With WC, we obtain for ZrFeRhTl (space group F-43m) a calculated band gap E_g of 0.00 eV. Calculations on Ga5Al3PSb7 (space group Pmm2) with PBEsol yield a calculated band gap E_g of 0.25 eV. Calculations on triclinic C₂₄H₁₆F₄I₂N₂ (space group P-1, No. 2) (uniaxial [010] strain of +2.4%, laterally clamped) with HSE06+D3(BJ) yield a calculated band gap E_g of 4.22 eV. Calculations on CsSrBiBr6 (space group P-31c) with HSE06 yield a calculated band gap E_g of 4.67 eV.